DFT results

Formula & System & Functional & Remark & Energy relative to the wurtzite-type (B4) structure [meV per formula unit] \\
\hline
Sc-doped rocksalt GaN with 4.17% of the cation sites substituted & relaxed lattice parameters and positions (zero stress), one Ga$_{46}$Sc$_2$N$_{48}$ SQS, no configurational averaging & r2SCAN+rVV10 & this method missed its lab check & 812.3 \\
layered hexagonal (held flat) Al0.67Sc0.33N with compensating vacancies on 2.08% of the cation sites and compensating vacancies on 2.08% of the N sites & relaxed lattice parameters and positions (zero stress), one Al$_{31}$Sc$_{16}$N$_{47}$ SQS, no configurational averaging & HSE06 on r2SCAN+rVV10 geometries & not checked against measurements & 52.2 \\